Rb2AuCuTe2 (space group C2/m) was studied in mBEEF, where its calculated band gap equals 1.7 eV.

Within HISS, C13H10N4O5 (space group C2) ((010) plane strained biaxially by +1.5%) is found to have a calculated band gap of 3.4 eV.

Within HSE06, ordered PbMgS0.5Se1.5 (space group P3m1) (at the lattice parameters of Pb2Cd2SSe3) is found to have a calculated smallest direct gap of 2.325 eV and a hole mass (harmonic mean over directions) of 0.612 m_e.

ordered In0.5Ga1.5NAs (space group Cmm2) was studied in vdW-DF2 (remark: doubtful: it includes the strain energy of another functional's geometry), where its formation energy equals 0.0 eV per atom.